First-principles data

Q: What does r²SCAN+rVV10 on rescaled rev-vdW-DF2 geometries give for Rh-doped Cu(100) (one substitutional Rh in the topmost layer) (remark: the same calculation in rev-vdW-DF2 missed its lab check on pure metals)?
A: The ΔE_sub (Rh from Rh(s), Cu to Cu(s)) is 0.42 eV and the E_segr from a like site at 5.4 Å depth to this site (negative if exothermic) is 0.44 eV.

Task: estimate the BEEF-vdW on rescaled rev-vdW-DF2 geometries result for Zr_Mo defect 1.2 Å beneath the Si-terminated hexagonal MoSi₂(101̄1) surface (remark: the same calculation in rev-vdW-DF2 missed its lab check on pure metals).
Answer: ΔE_sub (Zr from Zr(s), Mo to Mo(s)) -0.37 eV and E_segr from a like site at 4.6 Å depth to this site (negative if exothermic) -0.63 eV

Task: estimate the RPBE on rescaled rev-vdW-DF2 geometries result for germanium replacing one silicon atom in the outermost layer of the (210) surface of TiSi terminated by silicon and titanium (axis convention b < c < a) (remark: the same calculation in rev-vdW-DF2 missed its lab check on pure metals).
Answer: ΔE_sub (Ge from Ge(s), Si to Si(s)) -0.13 eV and E_segr from a like site at 5.0 Å depth to this site (negative if exothermic) -0.59 eV

Task: estimate the RPBE on rescaled rev-vdW-DF2 geometries result for Si-terminated C49-TiSi₂(021) with one Ti atom 4.2 Å below the surface replaced by Mg (lattice parameters a < c < b) (remark: the same calculation in rev-vdW-DF2 missed its lab check on pure metals; the real surface would probably be partly covered by its own adatoms).
Answer: ΔE_sub (Mg from Mg(s), Ti to Ti(s)) 2.87 eV and E_segr from a like site at 4.5 Å depth to this site (negative if exothermic) 0.06 eV